orthorhombic Na2AgF3 (#71) | AFQMC | crystal binding energy relative to isolated atoms: 3.597 eV/atom
rhombohedral AgAlS2 (#166) | AFQMC | crystal binding energy relative to isolated atoms: 4.017 eV/atom
CsICl2 (R-3m) | AFQMC | crystal binding energy relative to isolated atoms: 2.534 eV/atom
orthorhombic ordered In0.25Al0.75P (#25) | AFQMC | crystal binding energy relative to isolated atoms: 4.089 eV/atom
tetragonal ordered Sn0.5Si0.5S2 (#82) | AFQMC | crystal binding energy relative to isolated atoms: 3.986 eV/atom
monoclinic Rb2Te5 (#12) | AFQMC | crystal binding energy relative to isolated atoms: 2.524 eV/atom
Mg3CdO4 (Cmmm) | AFQMC | crystal binding energy relative to isolated atoms: 4.621 eV/atom
tetragonal LiH2N (#113) | AFQMC | crystal binding energy relative to isolated atoms: 3.340 eV/atom
tetragonal BaSiN2 (#122) | AFQMC | crystal binding energy relative to isolated atoms: 5.331 eV/atom
trigonal BeCd2S3 (#164) | AFQMC | crystal binding energy relative to isolated atoms: 3.112 eV/atom
hexagonal BaO (#194), B4-type starting model | AFQMC | crystal binding energy relative to isolated atoms: 5.026 eV/atom [lab value: BaO (rock salt, Fm-3m): cohesive energy 235 kcal/mol]
MgTe (Cmc21) | AFQMC | crystal binding energy relative to isolated atoms: 3.058 eV/atom [lab value: MgTe (phase not stated): cohesive energy 132 kcal/mol (four-coordinate structure)]
rhombohedral SbAlSe3 (#160) | AFQMC | crystal binding energy relative to isolated atoms: 3.444 eV/atom
trigonal PNO (#145) | AFQMC | crystal binding energy relative to isolated atoms: 4.919 eV/atom
tetragonal Rb2SeCl4Br2 (#139) | AFQMC | crystal binding energy relative to isolated atoms: 2.580 eV/atom
rhombohedral LiBiSSe (#160) | AFQMC | crystal binding energy relative to isolated atoms: 3.305 eV/atom
tetragonal GeSi5 (#119) | AFQMC | crystal binding energy relative to isolated atoms: 4.638 eV/atom
trigonal ordered Na0.5Li0.5BeAs (#164) | AFQMC | crystal binding energy relative to isolated atoms: 3.152 eV/atom
triclinic ordered H2Mg0.5Cd0.5O2 (#1) | AFQMC | crystal binding energy relative to isolated atoms: 3.834 eV/atom
orthorhombic ordered Ba0.5Sr0.5O2 (#65) | AFQMC | crystal binding energy relative to isolated atoms: 4.511 eV/atom
BTe (R-3m) | AFQMC | crystal binding energy relative to isolated atoms: 4.096 eV/atom
orthorhombic InHBr (#71) | AFQMC | crystal binding energy relative to isolated atoms: 2.625 eV/atom
rhombohedral ZnHOF (#160), input geometry with Cm symmetry | AFQMC | crystal binding energy relative to isolated atoms: 3.683 eV/atom
SbAlO3 (R3m) | AFQMC | crystal binding energy relative to isolated atoms: 5.219 eV/atom
trigonal RbInSbH (#156) | AFQMC | crystal binding energy relative to isolated atoms: 2.514 eV/atom
SrCaO2 (P4/mmm) | AFQMC | crystal binding energy relative to isolated atoms: 5.317 eV/atom
NiAs-type MgO | AFQMC | crystal binding energy relative to isolated atoms: 5.035 eV/atom [lab value: MgO (Fm-3m): cohesive energy 5.182 eV per atom]
tetragonal Ca3BeN2O (#123) | AFQMC | crystal binding energy relative to isolated atoms: 4.739 eV/atom
monoclinic MgP2O6 (#12) | AFQMC | crystal binding energy relative to isolated atoms: 5.140 eV/atom
rhombohedral ordered Sn0.5Ge1.5SiN4 (#160) | AFQMC | crystal binding energy relative to isolated atoms: 4.860 eV/atom
zinc-blende BP (#216) | AFQMC | crystal binding energy relative to isolated atoms: 5.264 eV/atom [lab value: cohesive energy 5.2 eV per atom (zincblende)]
K2PbBr4 (C2/m) | AFQMC | crystal binding energy relative to isolated atoms: 3.107 eV/atom